DFT results

With HSE06 hybrid DFT, we obtain for near-interfacial V_O defect containing 2 added F atoms, a-HfO2 on a-InGa3Zn2O8 (depth in a-HfO2 = 5.8 Å, relative to interface 1) (remark: one site in one model; a lower structure may be missing; not checked against measurements) a binding energy (positive if bound) relative to 2 separate atoms of interstitial F 4.0 Å into the amorphous HfO2 (Fermi level at the VBM of amorphous InGa3Zn2O8) of 1.64 eV and a binding energy (positive if bound) relative to 2 separate atoms of interstitial F 4.0 Å into the amorphous HfO2 (Fermi level at mid-gap of amorphous InGa3Zn2O8) of 1.64 eV.